Calculated properties

With r2SCAN+rVV10, we obtain for thallium silver indium chloride (TlAgInCl6) [C2] a cell volume per atom of 28.5 Å3/atom.
With hybrid DFT (HSE06), we obtain for C10H10N4 [P21212] a computed smallest valence-to-conduction band separation at the same k-point of 4.10 eV and a bandgap calculated with spin–orbit coupling (SOC) of 3.86 eV.